Calculated properties

Within r2SCAN meta-GGA, an O atom (bonded to 3 In; to 3 In and 1 Ga without the defect; 3.03 Å from the defect) at an O vacancy (charge +2; the missing O was bonded to 3 In; nearest metals In at 2.6 Å, In at 2.6 Å, In at 2.7 Å, In at 3.1 Å and In at 3.5 Å) in amorphous In-Ga-Zn-O (In:Ga:Zn = 3:1:1) (remark: not checked against measurements; a learned potential made the glass; without the cell's charged background, about 0.2 eV higher per unit of positive charge; with the core hole its sign may differ) is found to have an initial-state oxygen 1s core-electron binding energy minus its mean value in the film without defects of 0.47 eV and an O 1s BE shift (initial state only, same atom, defective minus pristine) of 0.24 eV.